DFT results

DFT-r2SCAN predicts that intermetallic IrCu₅Zn₆ [No. 65] has an avg. Bader vol. (Ir) of 19.0 Å3, an avg. Bader vol. (Cu) of 12.4 Å3 and an avg. Bader vol. (Zn) of 11.9 Å3.
DFT-r2SCAN predicts that the calcium rhodium gallium silicide Ca₂Rh₅Ga₂Si [No. 127] has a ⟨q_Bader⟩(Ca) of 1.33 e, a ⟨q_Bader⟩(Rh) of -0.76 e, a ⟨q_Bader⟩(Ga) of 0.28 e and a ⟨q_Bader⟩(Si) of 0.60 e.
DFT-r2SCAN predicts that intermetallic Sc₄MgRu₃ [No. 123] has an avg. Im ε_inter for λ from 800 to 2500 nm of 22.
r2SCAN shifted to the HSE06 gap gives the calcium scandium aluminum selenide Ca₂ScAlSe₅ [No. 36] a calculated E_onset − E_g of 0.48 eV, a direct absorption onset at α = 10 μm⁻¹ of 3.50 eV, an α at 589 nm (direct transitions only) of 0.00 per μm and a theoretical maximum power conversion efficiency of a 0.5 μm thick solar cell from direct absorption of 6.1 %.
DFT-r2SCAN gives Ag2Mg2TeO6 [C2/m] a m_e* of 0.54 m₀.
DFT-r2SCAN gives Sc3Rh [Immm] an avg. Bader vol. (Sc) of 16.0 Å3 and an avg. Bader vol. (Rh) of 33.9 Å3.
DFT-r2SCAN gives intermetallic Pd₃In₂Ga₂ [No. 71] an avg. Bader vol. (Pd) of 18.6 Å3, an avg. Bader vol. (In) of 18.4 Å3 and an avg. Bader vol. (Ga) of 15.4 Å3.
r2SCAN+U+rVV10 gives CoFeCl4 [P-42c] a m_n* parallel to the (001) plane of 8.3 m₀ and an electron mass parallel to the c-axis of 5.8 m₀.
r2SCAN+rVV10 gives C₁₄H₁₃N₅O₂S [No. 2] an E_f of -0.02 eV per atom.
r2SCAN with spin–orbit coupling gives the cerium cadmium vanadium oxide CeCdV₂O₈ [No. 119] a spin-splitting energy ΔE (VB) of 0.00 meV and a SOC-induced conduction-band spin splitting of 19 meV.
DFT-r2SCAN predicts that intermetallic CuAgZnAl [No. 99] has an optical absorption per unit volume of a small spherical particle in water between 400 and 700 nm of 11 μm²/μm³ and an optical absorption per unit volume of a small spherical particle in water between 700 and 1350 nm of 4.5 μm²/μm³.
r2SCAN with spin–orbit coupling predicts that C₁₀H₈N₂O₂S₂Sn [No. 2] has a spin-splitting energy ΔE (VB) of 0.00 meV, a valence-band spin-splitting strength α_v of 0.00 eV Å, a SOC-induced conduction-band spin splitting of 0.00 meV and a spin-splitting strength α in the conduction band of 0.00 eV Å.
DFT-r2SCAN predicts that the mercury technetium fluoride Hg₂TcF₆ [No. 2] has a conduction-band effective mass at 9° from [11−1] of 0.37 m₀, a conduction-band effective mass at 20° from [011] of 1.4 m₀ and an electron effective mass at 21° from the normal to the bc plane of 2.0 m₀.
DFT-r2SCAN gives the barium cerium cobalt nitride BaCe₂CoN₄ [No. 63] a cell volume per atom of 16.0 Å^3/atom.
DFT-r2SCAN predicts that the barium indium silicide Ba₈In₂Si [No. 12] (remark: metallic, and in good metals electrons carry most of the heat) has a B/G of 1.63, a longitudinal wave velocity of 2.50 km/s, a transverse speed of sound of 1.45 km/s, a Debye sound velocity v_D of 1.61 km/s, a θ_D of 135 K and a theoretical minimum κ_L of 0.24 W/(m·K).
r2SCAN with spin–orbit coupling gives the yttrium manganese copper carbide Y₂MnCuC [No. 123] a magnetic anisotropy constant K of -0.15 MJ/m³ and a magneto-crystalline anisotropy energy E_MCA of -0.090 meV per magnetic atom.